## orthorhombic BaSrMgAs$_2$ in Cmc2$_1$, (100) face, thickness t = 9.0 Å
HLE16 results
ionization potential: 3.92 eV

## YAgSSe in R-3m, (0001) surface, 10.9 Å film
DFT (PBEsol) results
ionization potential: 6.15 eV

## monoclinic HfSSe in Cm, two-dimensional structure, 1 layer thick
HISS+SOC results
ionization potential: 6.60 eV

## InAl3P2As2 in R3m, (11-20) surface, 10.0 Å film
r2SCAN meta-GGA results
ionization potential: 5.64 eV

## Cd3SSeTe in P63mc, (10-10)-oriented surface, 11.3 Å thick film
DFT (PBEsol) results
ionization potential: 5.23 eV

## monoclinic RhSnTe in P2$_1$/c, (100) face, thickness t = 11.8 Å
HSE06 hybrid DFT results
ionization potential: 5.08 eV

## tetragonal Ra$_2$MgF$_6$ in I4/mmm, (100) face, thickness t = 8.2 Å
SOGGA results
ionization potential: 7.04 eV

## CoSb2O3Br2, sheet
rev-vdW-DF2 results
remark: not the ground state
ionization potential: 5.44 eV